Simulation summary

CrNi2 (No. 63), lattice parameters set to WNi2 values by HSE06 -> calculated energy band gap 0.00 eV